When Br1 Co1 O4 Re1 (P6₃mc) is calculated with r2SCAN, the volume per atom is 21.2 Å^3/atom.